Computed values

At the r²SCAN level, BiInAu2 [R-3m, #166] shows an absorption of a small sphere in water (400 to 700 nm) of 9.2 μm²/μm³ and an absorption of a small sphere in water (700 to 1350 nm) of 1.7 μm²/μm³. According to r²SCAN, ZnAg2MgBa [Imm2, #44] has an absorption of a small sphere in water (400 to 700 nm) of 29 μm²/μm³ and an absorption of a small sphere in water (700 to 1350 nm) of 3.5 μm²/μm³.